Calculated properties

| crystal | space group | system | functional | remark | E_vac − E_F [eV] |
|---|---|---|---|---|---|
| (110) Ti2Fe surface | I4/mmm | 6.3 Å slab | DFT-r2SCAN | - | 4.13 |
| (110) AuAgIn surface | I4mm | 11.2 Å slab | OFR2 | doubtful | 4.28 |
| (11-20) YGaGe surface | P3m1 | 8.2 Å slab | DFT (LDA) | - | 4.31 |
| Sc5ZrSb6 | C2/m | (010) surface, 18.4 Å film | DFT-PBEsol | - | 4.03 |
| Au5Cu | - | (100) slab, around 10 Å in thickness | DFT-HSE06 | doubtful: this k-mesh is coarse for a metal | 4.91 |
| (110) Pt3Sn2 surface | Pnma | 8.9 Å slab | DFT (LDA) | - | 4.82 |
| Ta3Nb4Mn | P4/mmm | (110) surface, 6.8 Å film | DFT-PBEsol | - | 4.66 |
| ZrCl | - | neutral Cl-on-Zr antisite in a sheet, 36-atom cell | r²SCAN+SOC | doubtful | 4.50 |
| NiCu4Al2 | R3m | (11-20) surface, 5.3 Å film | r²SCAN+rVV10 | - | 4.25 |
| Ta3NbMo2 | P4/mmm | (110) surface, 4.5 Å film | r²SCAN+SOC | - | 4.54 |
| Ca3IrAl3Si2 | - | (10-10) slab, ≈12-Å-thick layer with the outermost Ca substituted by Sr, indices in the ordered crystal's lattice basis | BLYP | - | 1.44 |
| (110) Sc3Co2Pd surface | P4/mmm | 4.4 Å slab | DFT-r2SCAN | - | 3.58 |